DFT results

DFT-r2SCAN predicts that a (10-11) slab of rhombohedral BN in R3m (remark: may be polar) has an E_surf of 3.37 J/m2.

DFT-r2SCAN predicts that a (10-14) slab of rhombohedral Hf4ThPb5O15 in R3c (remark: perhaps lowered by a distortion) has an E_surf of 1.02 J/m2.

DFT-r2SCAN predicts that a (11-21) slab of trigonal GaMo5 in P-3m1 has an E_surf of 2.71 J/m2.

r2SCAN+rVV10 predicts that the (132) surface of Be3Se2S in Imm2 has an E_surf of 0.75 J/m2.

DFT-PBEsol predicts that a (010) slab of monoclinic V3AlMg2Ag2O12 in Cc has an E_surf of 0.63 J/m2.

DFT-r2SCAN gives a (10-11) slab of hexagonal Nb9Cr3S16 in P-6 an E_surf of 0.80 J/m2.

r2SCAN+rVV10 predicts that a (10-11) slab of trigonal SnGe8 in P-3 has an E_surf of 1.27 J/m2.

DFT-r2SCAN predicts that the (301) surface of KGaTe2 in I4/mcm has an E_surf of 0.25 J/m2.

DFT-r2SCAN predicts that the (110) surface of BeZn2Si3As6 in Pna21 has an E_surf of 0.76 J/m2.

DFT-r2SCAN predicts that the (110) surface of MgVOsIr in F-43m has an E_surf of 2.61 J/m2.

DFT-r2SCAN predicts that a (11-20) slab of rhombohedral MoZnN2 in R3m has an E_surf of 2.53 J/m2.

r2SCAN+rVV10 gives a (-111) slab of triclinic GaIn3Zn4As4Te4 in P1 an E_surf of 0.65 J/m2.